Simulation summary

gaseous IrH⁺, quartet, cation of: iridium monohydride; r²SCAN-D4//ωB97X-D3(BJ) (remark: the doublet is spin-contaminated, so the true gap may differ much); electronic energy of the doublet relative to the quartet 0.45 eV
gaseous Ir(OH)⁺, quartet, cation of: hydroxoiridium; ωB97M-V//ωB97X-D3(BJ) (remark: the doublet is spin-contaminated, so the true gap may differ much); electronic energy of the doublet relative to the quartet 0.28 eV
gaseous NbF2Cl⁻, quartet, anion of: chlorodifluoroniobium; PBE0-D3(BJ)//ωB97X-D3(BJ) (remark: a ground state's spin is unsure); electronic energy of the doublet relative to the quartet 0.26 eV
gaseous Mo(NtBu)⁻, quartet, anion of: (tert-butylimido)molybdenum; B2GP-PLYP-D3(BJ)//ωB97X-D3(BJ) (remark: the doublet is spin-contaminated, so the true gap may differ much; spin-contaminated); electronic energy of the doublet relative to the quartet 0.33 eV
gaseous Mo(dmae)2⁺, quartet, cation of: bis(2-dimethylaminoethoxo)molybdenum; PBE0-D3(BJ)//ωB97X-D3(BJ) (remark: the doublet is spin-contaminated, so the true gap may differ much); electronic energy of the doublet relative to the quartet 0.61 eV
gaseous V(OH)3⁻, quartet, anion of: trihydroxovanadium; B2GP-PLYP-D3(BJ)//ωB97X-D3(BJ) (remark: the doublet is spin-contaminated, so the true gap may differ much); electronic energy of the doublet relative to the quartet 0.47 eV
gaseous IrCp(OH2)⁻, quartet, in loosely held pieces, anion of: aqua(cyclopentadienyl)iridium; r²SCAN-D4//ωB97X-D3(BJ); electronic energy of the doublet relative to the quartet 0.14 eV
gaseous IrMeF3, name: trifluoro(methyl)iridium; B2GP-PLYP-D3(BJ)//ωB97X-D3(BJ) (remark: a ground state's spin is unsure); electronic energy of the doublet relative to the quartet 0.01 eV